DFT results

With r2SCAN on r2SCAN+rVV10 geometries, we obtain for one NH3 molecule in amorphous SiO2 of ordinary density, built by bond switching (remark: not checked against measurements; the glass is a bond-switching model) a solution energy E_sol at the lowest-energy site (gas-phase reference, negative = bound, median over 5 simulation cells) of -0.57 eV.
With PBE0-D3(BJ) on r2SCAN+rVV10 geometries, we obtain for one NH3 molecule in Si30C10O55H30 supercell representing OSG (SiCOH) with 1 terminal methyl per 3 Si (remark: not checked against measurements; the glass is a bond-switching model) a solution energy E_sol at the lowest-energy site (gas-phase reference, negative = bound, median over 5 simulation cells) of -0.42 eV.
Calculations on one H2 molecule in hydrogenated amorphous silicon (a-Si:H) containing 10% hydrogen (H12Si108 supercell) with r2SCAN on r2SCAN+rVV10 geometries (remark: not checked against measurements; a learned potential made the glass) yield a solution energy E_sol at the lowest-energy site (gas-phase reference, negative = bound, median over 5 simulation cells) of 0.09 eV.
Calculations on one triplet O2 molecule in Si40O40N18C10H14 model of amorphous SiOCN with 11 at.% hydrogen with PBE0-D3(BJ) on r2SCAN+rVV10 geometries (remark: not checked against measurements; the glass is a bond-switching model; the search can miss sites where the gas takes an electron or reacts) yield a solution energy E_sol at the lowest-energy site (gas-phase reference, negative = bound, median over 5 simulation cells) of -0.23 eV.
With PBE0-D3(BJ) on r2SCAN+rVV10 geometries, we obtain for one Cl2 molecule in hydrogenated amorphous silicon carbonitride (SiCN:H) with 21% H (modelled as Si46N32C26H28) (remark: not checked against measurements; the glass is a bond-switching model; for the intact gas, which may also react with the glass; in some cells the gas is partly an ion, which semilocal DFT favours) a solution energy E_sol at the lowest-energy site (gas-phase reference, negative = bound, median over 5 simulation cells) of -0.22 eV.
With PBE0-D3(BJ) on r2SCAN+rVV10 geometries, we obtain for one Cl2 molecule in Si4O5N2 (amorphous) (remark: not checked against measurements; a learned potential made the glass; for the intact gas, which may also react with the glass) a solution energy E_sol at the lowest-energy site (gas-phase reference, negative = bound, median over 5 simulation cells) of -0.12 eV.
Calculations on one Xe atom in non-crystalline SiCN hydrogenated to 39 at.% H (cell formula Si36N22C28H54) with r2SCAN+rVV10 (remark: not checked against measurements; the glass is a bond-switching model) yield a solution energy E_sol at the lowest-energy site (gas-phase reference, negative = bound, median over 5 simulation cells) of -0.23 eV and a ZPE-corrected solution energy at the most stable site (relative to the free gas, negative if bound, median of 5 cells) of -0.22 eV.
Calculations on one Ar atom in amorphous Si28B6P4O75 (BPSG, 3 B : 2 P : 14 Si) with PBE0-D3(BJ) on r2SCAN+rVV10 geometries (remark: not checked against measurements; the glass is a bond-switching model) yield a solution energy E_sol at the lowest-energy site (gas-phase reference, negative = bound, median over 5 simulation cells) of -0.18 eV.